* amorphous In-Ga-Zn oxide (In:Ga:Zn = 1:1:4), Zn atom (bonded to 3 O; to 4 O without the defect; 1.90 Å from the defect) at an O vacancy (charge 0; the missing O was bonded to 4 Zn; nearest metals Zn at 1.6 Å, Zn at 1.9 Å, Zn at 1.9 Å, Zn at 3.0 Å and In at 3.6 Å): r2SCAN (remark: not checked against measurements; a learned potential made the glass; with the core hole its sign may differ) initial-state contribution to the Zn 1s binding energy shift from the average over Zn atoms in the defect-free film 0.55 eV, defect-induced initial-state shift in the Zn 1s binding energy of the same atom 0.47 eV
* a-InGaZnO (In:Ga:Zn = 1:1:2), Zn atom (bonded to 4 O; 3.70 Å from the defect) at an O vacancy (charge +2; the missing O was bonded to 1 In and 2 Ga; nearest metals Ga at 1.8 Å, In at 2.4 Å, Ga at 2.7 Å, Ga at 3.2 Å and In at 3.6 Å): r2SCAN (remark: not checked against measurements; a learned potential made the glass; without the cell's charged background, about 0.2 eV higher per unit of positive charge; with the core hole its sign may differ) initial-state contribution to the Zn 1s binding energy shift from the average over Zn atoms in the defect-free film 0.04 eV, defect-induced initial-state shift in the Zn 1s binding energy of the same atom 0.14 eV